DFT results

Crystal; System; Method; Remark; Length of the shortest aluminum–chlorine bond [angstrom]; Maximum Al–Cl bond length [angstrom]; Closest Al–Ru contact distance to the surface [angstrom]; Length of the longest bond from aluminum to surface ruthenium [angstrom]; Height along the surface normal, measured from the adsorbate-free slab's topmost heavy atom [angstrom]
clean Ru(0001); Al atom (bonded to 3 Cl, and to 3 Ru of the surface) of intact adsorbed AlCl3, θ = 0.99 nm⁻²; r²SCAN+rVV10; at best metastable, as a reacted form is lower; 2.11; 2.28; 2.49; 2.93; 2.2